{"compound": "rhombohedral Ca3Zn3BiSb2H3", "space_group": "R3", "method": "PBEsol+D3", "heat of formation [eV atom⁻¹]": -0.5}
{"compound": "tetragonal Sr2CaAg3", "space_group": "P4/mmm", "method": "revTPSS", "heat of formation [eV atom⁻¹]": -0.2}
{"compound": "rhombohedral Ga2Al3N5", "space_group": "R3m", "method": "DFT-r2SCAN", "heat of formation [eV atom⁻¹]": -1.3}
{"compound": "Ga2AlBN4", "space_group": "R3m", "method": "DFT-r2SCAN", "heat of formation [eV atom⁻¹]": -0.8}
{"compound": "tetragonal CaLa2InS", "space_group": "P4/mmm", "method": "WC", "heat of formation [eV atom⁻¹]": -1.0}
{"compound": "orthorhombic Al4PAsSb2", "space_group": "Amm2", "method": "DFT-HSE06", "heat of formation [eV atom⁻¹]": -0.4}
{"compound": "tetragonal In2GaAl2As5", "space_group": "I-4m2", "method": "DFT-r2SCAN", "heat of formation [eV atom⁻¹]": -0.5}
{"compound": "tetragonal TiHf2CN2", "space_group": "I4mm", "method": "DFT (LDA)", "heat of formation [eV atom⁻¹]": -1.8}
{"compound": "Zr2TiAu", "space_group": "P4/mmm", "method": "DFT-PBEsol", "heat of formation [eV atom⁻¹]": -0.3}
{"compound": "tetragonal K2TeO4", "space_group": "I4/mmm", "method": "DFT-r2SCAN", "heat of formation [eV atom⁻¹]": -1.5}
{"compound": "rhombohedral CaPbF6", "space_group": "R-3", "method": "TPSS", "heat of formation [eV atom⁻¹]": -2.6}
{"compound": "monoclinic Sn2Ge2STe2Se", "space_group": "Pm", "method": "r²SCAN+rVV10", "heat of formation [eV atom⁻¹]": -0.2}
{"compound": "trigonal MgCdHg4Te6", "space_group": "P3m1", "method": "DFT-r2SCAN", "heat of formation [eV atom⁻¹]": -0.4}
{"compound": "cubic Hf3TiCN3", "space_group": "Pm-3m", "method": "DFT (LDA)", "heat of formation [eV atom⁻¹]": -1.9}
{"compound": "trigonal YSc3C2Te2", "space_group": "P3m1", "method": "DFT-PBEsol", "heat of formation [eV atom⁻¹]": -0.9}
{"compound": "tetragonal LaIrGa3", "space_group": "I4mm", "method": "DFT-HSE06", "heat of formation [eV atom⁻¹]": -0.8}